{"compound": "N occupying the oxygen site in underdense a-InGaZnO₄ (ρ = 5.24 g cm⁻³)", "system": "O site, originally CN = 3 with r(O–Ga) = 1.86, 1.88 Å and r(O–Zn) = 2.04 Å", "method": "HSE", "remark": "a learned potential made the glass; not checked against measurements, and a related check on crystals missed; the RPA puts such levels lower in energy; one site in one model", "transition level below conduction band (+1/-1) [eV]": 1.00}